DFT results

According to r2SCAN meta-GGA, the 11 non-hydroxyl O atoms (those within 4 Å of the defect) at interstitial H (charge -1; as a hydroxyl; nearest metals Zn at 2.5 Å, Ga at 2.6 Å, Zn at 2.6 Å, Ga at 2.8 Å and In at 2.8 Å) in a-InGaZnO4 cooled at a rate of 270 × 10¹² K/s (remark: not checked against measurements; a learned potential made the glass; it may ionize in a larger cell; metals trap two of the electrons, and in HSE06 such forms are almost never as stable as charge +1; without the cell's charged background, about 0.2 eV higher per unit of positive charge) has a mean initial-state O 1s binding-energy shift (relative to the same atoms without the defect) of 0.08 eV.
At the DD-RSH-CAM level, Na on the Al site in monoclinic GaAl7N8 (Cm) (an ordered alloy, on the 2a site with 4 N neighbours at a mean 1.90 Å) (remark: a lower state may be missing) shows a zero phonon line (electron capture at charge -1) of 3.49 eV, a relaxation energy (electron capture at charge -1) of 0.74 eV, a mean phonon energy (electron capture at charge -1) of 75 meV, a lower bound on the Huang Rhys factor (electron capture at charge -1) of 9.8, a classical barrier to nonradiative capture (electron capture at charge -1) of 2.57 eV and an emission peak if radiative (electron capture at charge -1) of 2.75 eV.
At the r²SCAN+rVV10 level, the reaction BH3(g) → BH2* + H* (dissociative adsorption) at two neighbouring atoms of a step's edge (bare Si and bare Si) on otherwise H-covered 4H-SiC(000-1) with bilayer steps (2.62 nm² cell) (remark: a structure isn't fully relaxed; its electronic state is in doubt) shows a zero-point correction to the reaction energy (from the separated reactants to the product) of 0.10 eV.
According to ωB97M-V//ωB97X-D3(BJ), gaseous SiMe(NHMe) (name: methyl(methylamido)silicon) has a Si 3p share of the orbital emptied by vertical ionization of 46 %, a Si 3s share of the orbital emptied by vertical ionization of 28 %, a C 2p share of the orbital emptied by vertical ionization of 12 %, a H 1s share of the orbital emptied by vertical ionization of 6 % and a root-mean-square radius of the orbital emptied by vertical ionization of 1.7 Å.
According to RPBE//rev-vdW-DF2, C2H4 on the Si-terminated (021) facet of TiSi2 in the C49 structure (axis convention a < c < b) (remark: the same calculation in rev-vdW-DF2 missed its lab check) has an adsorption energy (negative if bound) of -0.52 eV and a formation energy (against CH4(g) and H2(g)) of 1.91 eV.
According to r²SCAN + one-dimensional multiphonon theory with HSE06 coupling, As on the O site in baddeleyite-type hafnium(IV) oxide (on the O site with 3 Hf neighbours at a mean 2.08 Å, net spin 0 μB at charge +5 and 1 μB at charge +4, in a metastable form at charge +4) (remark: it has rearranged away from the named sites; one charge is never the lowest (negative U); the host also self-traps holes; the repulsion is overstated; such values missed their lab check badly, and real capture can be far faster) has a direct multiphonon capture cross-section at 300 K (hole capture at charge +4) of 2.1e-23 cm².
At the RPBE ΔSCF on r²SCAN+rVV10 geometries level, a C atom (bonded to 3 H and Al; one of 2 alike) of intact adsorbed AlMe2(OiPr) on adsorbate-free (111) surface of CoSi2 with Si/Co/Si as its top three atomic layers (coverage 0.91 per nm²) (remark: not checked against measurements; at best metastable, as a reacted form is lower) shows a core-level C 1s binding-energy shift (relative to C bonded to 3 H and Al in gaseous AlMe2(OiPr), after adding the adsorbate-free surface's work function) of -1.78 eV.
According to transition-state theory on r²SCAN+rVV10, (2,4-dimethylpentadienyl)(ethylcyclopentadienyl)ruthenium adsorbed on a full inhibitor layer of butylphosphonic acid (bound by BuPO3H2 → PC4H10O3* + ½ H2; 5.6 per nm²) on bare TiN(100) (1.78 nm² cell, gas at 10 Pa) (remark: not checked against measurements; its electronic state is in doubt; with estimated vibrations) has a log10 of the equilibrium fractional coverage by the intact molecule, ignoring reactions (250 °C) of -11.3.
According to rev-vdW-DF2, the reaction AlH* → Al* + H* on the Al/Rh-terminated RhAl(110) surface has a Al-H distance in the transition state (breaking bond) of 2.19 Å, a magnitude of the transition state's imaginary frequency (rigid slab) of 240 cm-1, a net Bader charge on the adsorbate in the transition state of 0.81 e and a zero-point correction to the forward barrier of -0.05 eV.
At the r²SCAN+rVV10 on rescaled rev-vdW-DF2 geometries level, one antimony atom incorporated in delta-phase Ni2Si at the nickel lattice site 0.7 Å below the (100) surface terminated by nickel (axes b < a < c, Sb relaxes off the site) (remark: the same calculation in rev-vdW-DF2 missed its lab check on pure metals; the clean slab may be magnetic) shows a substitution energy (Sb taken from gaseous SbH3 minus 3/2 H2, Ni returned to ferromagnetic solid Ni) of -1.54 eV.
According to RPBE//rev-vdW-DF2, Mo(C6H6)2 adsorbed on Mo(110) already carrying 4.6 NH adsorbates per square nanometre (1.75 nm² cell) (remark: the same calculation in rev-vdW-DF2 missed its lab check on clean surfaces) has an adsorption energy (negative if bound) of 0.56 eV and a change in adsorption energy from the clean surface (positive if weaker) of 0.73 eV.
According to r²SCAN+rVV10, a parallel bilayer of H-MoTe2 with its upper layer shifted 5/12 of the cell's long diagonal from AbA AbA stacking (at -4% biaxial strain, sites lettered from the bottom, anions in capitals, AbA BcB is at 1/3) (remark: not checked against measurements) has an energy relative to AbA BcB stacking of 8.37 meV per unit cell, an interlayer spacing between the facing atomic planes of 3.722 Å and an electrostatic potential step (vacuum above minus below) of -20.5 mV.
According to r²SCAN+rVV10//rev-vdW-DF2, the formation of Al(C2H5)2* and C2H5* from Al(C2H5)3* on the Al/Sc-terminated (111) facet of Al3Sc already carrying 10.3 Sc adatoms per nm² (1.16 nm² cell) (remark: the same calculation in rev-vdW-DF2 missed its lab check on clean surfaces' barriers; the surface itself rearranges; the saddle has no imaginary mode on a rigid slab; the program warned about an electronic state) has an activation barrier from the adsorbed reactant of 0.69 eV.
According to r2SCAN meta-GGA, interstitial Ni in NiAl (Pm-3m) (remark: a host atom left its site as it relaxed) has a relaxation volume (216-site supercell) of 20.1 Å³, a distance from the defect atom to the nearest Ni atom of 2.07 Å and a Bader charge of the Ni defect atom of -1.79 e.
According to r²SCAN+rVV10 on r²SCAN geometries, a single interstitial Ba atom in a-InGaZnO4 (Fermi level at mid-gap) (remark: not checked against measurements; a learned potential made the glass) has a most stable charge state of 2 e.
At the HSE06 hybrid DFT level, F_O in the TiN(001)/m-ZrO2(010)/TiN(001) stack with 5.5 excess O per nm² (4.6 Å from the electrode's outer plane at interface 1, in the monoclinic ZrO2, at a site bonded to 3 Zr, 9.2×10¹³ per cm²) (remark: one site in one model; not checked against measurements) shows a formation energy at the electrode's Fermi level (against F2 molecules and O2 molecules) of -0.51 eV.